Mg4Al(001) slab (space group Immm, orthorhombic), Mg termination above Mg and Al | DFT (r2SCAN) | surface energy: 0.80 J/m2